Calculated properties

r2SCAN meta-GGA run on LaCuMgFeO₆(010) surface (space group Pc), 2 O termination above MgO, from the bulk band edges finished: ionization potential = 6.4 eV
HSE06 hybrid DFT run on SrRuTaO₆(101̄1) surface (space group P312), O termination above O and Ru, from the bulk band edges finished: ionization potential = 7.8 eV
HSE06 hybrid DFT run on CaC2-type barium dioxide(105) surface, half a layer of BaO₂ termination above BaO₂, from the bulk band edges finished: ionization potential = 4.7 eV
r2SCAN meta-GGA run on gamma-lithium iodate(110) surface, O termination above I and O, from the bulk band edges finished: ionization potential = 6.0 eV
r2SCAN meta-GGA run on rock-salt SrO (space group Fm-3m), (100) surface, ending in SrO over SrO, from the bulk band edges finished: ionization potential = 3.9 eV
HSE06 hybrid DFT run on CuZn₂AlS₄(001) surface (space group I4̄2m), half a layer of Zn termination above 2 S, from the bulk band edges finished: ionization potential = 5.8 eV
HSE06 hybrid DFT run on AgBS₂(131̄) surface (space group C2/c), S termination above B, from the bulk band edges finished: ionization potential = 5.7 eV
HSE06 hybrid DFT run on La₂TiVN₅(100) surface (space group Cmc2₁), La₂TiVN₅ termination above La₂TiVN₅, from the bulk band edges finished: ionization potential = 3.7 eV
r2SCAN+rVV10 run on Cs₂MgCl₄(101) surface (space group Pnma), 2 Cl termination above Cs and Cl, from the bulk band edges finished: ionization potential = 7.1 eV
HSE06 hybrid DFT run on LiGaBr₄ (lithium tetrabromogallate) (space group P2₁/c), (001) slab, Br termination above Br and Li, from the bulk band edges finished: ionization potential = 7.9 eV
HSE06 hybrid DFT run on CaAg2GeS4 (space group I-42m), (100) surface, ending in 2 S over CaAg2Ge, from the bulk band edges finished: ionization potential = 5.4 eV
r2SCAN meta-GGA run on Sr₃MgPtO₆(112̄0) surface (space group R3̄c), 2 Sr termination above 2 O, from the bulk band edges finished: ionization potential = 3.2 eV
r2SCAN+rVV10 run on C₆H₆O₄(101̄) surface (space group P2₁/m), O (out of CO₂) termination above O, H, CO (out of CO₂) and C₂H, from the bulk band edges finished: ionization potential = 7.6 eV
HSE06 hybrid DFT run on MnSn₄Te₅(110) surface (space group I4), Te termination above Sn, from the bulk band edges finished: ionization potential = 4.2 eV
HSE06 hybrid DFT run on Mg₅CoO₆(131) surface (space group C2/m), Mg₅CoO₆ termination above Mg₅CoO₆, from the bulk band edges finished: ionization potential = 5.1 eV
r2SCAN+rVV10 run on PBr7 (space group Pnma), (011) surface, ending in half a plane of Br over Br, Br, 2 Br and Br, from the bulk band edges finished: ionization potential = 7.0 eV